Simulation summary

Within rev-vdW-DF2, the O-transfer step from adsorbed PFO to the Ir(111) surface, PFO* → PF* + O* is found to have a O-P distance in the transition state (breaking bond) of 2.16 Å, a magnitude of the transition state's imaginary frequency (rigid slab) of 263 cm-1, a net Bader charge on the adsorbate in the transition state of -0.35 e and a zero-point correction to the forward barrier of -0.05 eV.
Within rev-vdW-DF2, TiBr adsorbed on N/Ti-terminated TiN(100) (remark: this method missed its lab check) is found to have a formation energy (against Ti(s), HBr(g) and H2(g)) of -0.66 eV.
the production of NH2⁻ plus NbO by dissociative attachment of a free electron to vapor-phase NbO(NH2) was studied in ωB97M-V//ωB97X-D3(BJ) (remark: not checked against measurements), where its thermochemical threshold energy at 0 K equals 3.00 eV.
the reactant complex of the gas-phase reaction MoOF4 + Si(NH2)4 → Mo(NHSi(NH2)3)(OH)F4 (singlet; second reactant: a molecular model of an amino group; surface modeled: silicon nitride) was studied in ωB97X-D3(BJ), where its entropy at 298 K and 1 bar relative to the separated reactants equals -160.5 J/(mol K) and its total Hirshfeld charge on the first reactant's atoms equals -0.24 e.
Within r2SCAN on HSE06 geometries, a nitrogen atom occupying an oxygen lattice site adjacent to a hydrogen interstitial defect (N_O–H_i) in quartz (silica) (space group P3_221) (charge -1, spin 1/2, about C1 symmetry, nucleus: O with 2 Si at 1.59 to 1.66 Å, 2.58 Å from the atom with the most spin) (remark: this charge is never the stable one; in a test radical the isotropic part was over 25% off the all-electron value) is found to have an isotropic ¹⁷O hyperfine coupling a of -145 MHz and an axial ¹⁷O hyperfine coupling b (A∥ = a + 2b) of -5.44 MHz.
a-In–Ga–Zn–O with cation ratio In:Ga:Zn = 4:1:1 (defect-free) was studied in r2SCAN with semicore states (remark: such values missed their lab check; a learned potential made the glass), where its mean size of the quadrupole coupling C_Q of ¹⁷O (mean over 4 quenched samples) equals 3.21 MHz, its mean size of the quadrupole coupling C_Q of ¹⁷O (lowest of 4 quenched samples) equals 2.97 MHz, its mean size of the quadrupole coupling C_Q of ¹⁷O (highest of 4 quenched samples) equals 3.37 MHz, its scatter (1σ) of the mean size of the quadrupole coupling C_Q of ¹⁷O (over 4 quenched samples) equals 0.17 MHz, its mean size of the quadrupole coupling C_Q of ⁶⁷Zn (mean over 4 quenched samples) equals 25.0 MHz and its mean size of the quadrupole coupling C_Q of ⁶⁷Zn (lowest of 4 quenched samples) equals 22.4 MHz.
Within r2SCAN+rVV10, the band of the bend of NH bonded to two Si (the 2nd highest in wavenumber of 3 such; one mode per cell) at the reacting site after the step N-H* + SiMe2(NMe2)2 → N-SiMe2(NMe2)* + HNMe2 on β-phase Si3N4 (0001) surface with areal densities of 6.0 NH2/nm² and 6.0 NH/nm² (1.5 nm² cell) (remark: such values missed their lab check in r2SCAN+rVV10; the product may have lower forms) is found to have a harmonic wavenumber of 1214 cm-1 and a harmonic wavenumber with D in place of H of 1011 cm-1.
Zn substituting for one Al atom in the top layer of Al/Rh-terminated RhAl(110) was studied in RPBE on rescaled rev-vdW-DF2 geometries (remark: the same calculation in rev-vdW-DF2 missed its lab check on pure metals), where its substitution energy (Zn taken from solid Zn, Al returned to solid Al) equals 0.83 eV and its segregation energy (from the like site 4.3 Å deep, negative if this site is favored) equals -0.26 eV.
the gas-phase dissociation SiCpH → SiCp + H was studied in CCSD(T)//ωB97X-D3(BJ) (remark: not checked against measurements), where its bond dissociation energy at 0 K equals 3.12 eV.
Within rev-vdW-DF2 on r2SCAN+rVV10 geometries, one In adatom on free-standing monolayer 1H-MoS2 with one Mo replaced by Re (remark: not checked against measurements) is found to have a barrier to pass through the sheet from where it lands of 5.97 eV.
Within DFT (r2SCAN), an O atom (bonded to 1 In and 3 Zn; 3.25 Å from the defect) at an O vacancy holding two H (charge 0; as two H on metals; the missing O was bonded to 2 In and 1 Ga; nearest metals Ga at 1.8 Å, In at 2.1 Å, Zn at 3.0 Å, In at 3.2 Å and Zn at 3.4 Å) in a-In–Ga–Zn–O with cation ratio In:Ga:Zn = 5:1:6 (remark: not checked against measurements; a learned potential made the glass; includes a lasting rearrangement of the glass; with the core hole its sign may differ) is found to have an initial-state O 1s binding-energy shift (relative to its element's mean in the defect-free film) of 0.16 eV and an initial-state O 1s binding-energy shift (relative to the same atom without the defect) of 0.00 eV.
MoCl5 adsorbed on a full inhibitor layer of butanal (bound by butanal → C4H7O* + ½ H2; 5.9 per nm²) on bare molybdenum(110) (1.54 nm² cell) was studied in transition-state theory on optB88-vdW//r2SCAN+rVV10 (remark: not checked against measurements; each molecule is taken to wait as the bound ion; it binds more strongly between the inhibitors; the adsorbed precursor is ionized, so this holds only at about one per cell; with estimated vibrations), where its Arrhenius activation energy of molecular desorption (400 °C) equals 1.42 eV, its log10 of the rate constant of molecular desorption in s⁻¹ (250 °C) equals 3.1, its log10 of the rate constant of molecular desorption in s⁻¹ (400 °C) equals 6.2 and its log10 of the rate constant of molecular desorption in s⁻¹ (550 °C) equals 8.1.
A Si atom (in SiH3; bonded to 3 H, and to 2 Ni of the surface) of reacted SiH3Cl (split into SiH3 (on Ni) and Cl (on Al and Ni)) on clean NiAl(110) (coverage 1.08 per nm²) was studied in r2SCAN ΔSCF on r2SCAN+rVV10 geometries (remark: not checked against measurements; other products may be lower), where its core-level Si 2p3/2 binding-energy shift (relative to Si bonded to 3 H and Cl in gaseous SiH3Cl, after adding the adsorbate-free surface's work function) equals -3.55 eV, its initial-state part of the Si 2p3/2 shift (relative to Si bonded to 3 H and Cl in gaseous SiH3Cl, after adding the adsorbate-free surface's work function) equals -0.15 eV and its final-state (screening) part of the Si 2p3/2 shift (relative to Si bonded to 3 H and Cl in gaseous SiH3Cl, after adding the adsorbate-free surface's work function) equals -3.40 eV.
Within LAK on r2SCAN geometries, an O atom (bonded to 1 In and 2 Ga; 2.56 Å from the defect) at an O vacancy holding two H (charge 0; as two H on metals; the missing O was bonded to 1 In, 1 Ga and 2 Zn; nearest metals Ga at 1.8 Å, Zn at 2.0 Å, In at 2.2 Å, Zn at 2.3 Å and In at 3.6 Å) in amorphous InGaZnO4 (cooled at 270 K/ps) (remark: such values missed their lab check; a learned potential made the glass) is found to have a quadrupole coupling C_Q of ¹⁷O of 4.90 MHz.
Within LC-ωPBE-D3(BJ)/SMD//B3LYP-D4 with no outer waters, the reaction of [TaO(OH)3(H2O)2] with C7H6O2 in water to give [Ta(C7H5O2)(OH)4(H2O)] and H2O (ligand, in any protonation state: benzoate) (remark: not checked against measurements, and ωB97M-V/SMD's mean absolute error on binding constants is 8.1 log units) is found to have a log10 of the equilibrium constant at 25 °C of 5.7.
Within transition-state theory on optB88-vdW//r2SCAN+rVV10, the reaction Ru(tmm)(CO)3 → Ru(tmm)(CO)2* + CO (Ru(tmm)(CO)3 = tricarbonyl(trimethylenemethane)ruthenium) at a full inhibitor layer of butanethiol (bound by BuSH + OH* → C4H9S* + H2O; 3.0 per nm²) on hydroxylated m-ZrO2(-111), bridging OH coverage 4.5 nm⁻² (1.33 nm² cell, gas at 10 Pa) (remark: not checked against measurements; an unconfirmed saddle; with estimated vibrations) is found to have a log10 of the rate constant of the reaction from the adsorbed state in s⁻¹ (250 °C) of -4.6.